Simulation summary

Q: What does r2SCAN+rVV10 give for GeAs4Se4 (space group P-3m1)?
A: The K0 is 42 GPa.

Q: What does r2SCAN give for RhSi2O(PO4)3 (space group P321)?
A: The K0 is 47 GPa.

Task: estimate the r2SCAN+U+rVV10 result for WV7Cu8O32 (space group P1).
Answer: K0 94 GPa

Q: What does LDA give for L21 GaZrNi2?
A: The K0 is 184 GPa.